DFT results

With rev-vdW-DF2, we obtain for the reaction Ir(acac)(CO)2* + O* → Ir(acac)(CO)* + CO2* on Ir(111) precovered with 7.4 O per nm² (1.61 nm² cell, acac: acetylacetonate) (remark: the barrier may be too low, as DFT didn't follow the whole path) a TS Ir···C distance (bond cleavage) of 3.05 Å, a C-O bond length in the transition state (forming bond) of 1.90 Å, a magnitude of the imaginary frequency at the transition state in the rigid-slab approximation of 386 1/cm, a Bader charge on the adsorbate in the transition state (net) of -0.32 e and a zero-point energy contribution to the forward activation barrier of -0.05 eV.